Simulation summary

IrNiCu2 in P3m1 by DFT-PBE → magnetic moment per atom 0.2 μB/atom